Formula & Space group & Case & Functional & Remark & Result \\
\hline
β-Si3N4(0001) with 6.0 NH2 and 6.0 NH per nm² & - & band of the Mo-N stretch of N bonded to Mo and Si (mixed with the Si-N stretch of N bonded to Mo and Si; twist of NH2 bonded to two Si; one mode per cell) at the reacting site before the step N-MoF5* + N2H4 → N-MoF4(NHNH2)* + HF (earlier: MoF6 binds at N-H and loses F as HF; one surface proton had also moved), 1.5 nm² cell & rev-vdW-DF2 & such values missed their lab check in r2SCAN+rVV10 & harmonic wavenumber 1069 cm^-1 \\
an O vacancy with added 2 H near the interface of amorphous HfO2 on amorphous SiO2 (model 2) & - & 1.0 Å into the amorphous HfO2 from interface 1 & HSE06 & one site in one model; a lower structure may be missing; not checked against measurements & E$_{b}$ relative to 2 free H atoms (positive if bound), at fixed charge q = +2 4.92 eV \\
Ag & Fm$\bar{3}$m & vacancy-assisted iron migration, on Ag's site, paired with a vacancy of Ag & PBEsol on r²SCAN geometries & the same calculation in r2SCAN missed its lab check on differences between solutes & diffusion activation energy at the equilibrium vacancy concentration 1.87 eV; activation energy of diffusion at a fixed vacancy concentration 0.88 eV \\
hydroxylated α-Al2O3(0001), with 15.3 bridging OH per nm² & - & C atom (in C6H14AlO2; bonded to 3 H and C; one of 4 alike) of the adsorbed product of the step O-H* + Al(OiPr)3 → O-Al(OiPr)2* + iPrOH, coverage 0.73 per nm² & r²SCAN ΔSCF on r²SCAN+rVV10 geometries & its lab check passed, but had no case like this; the product may have lower forms & C 1s BE (vs. E$_{vac}$ of the adsorbate-free surface, one-point calibration to experiment) 288.80 eV \\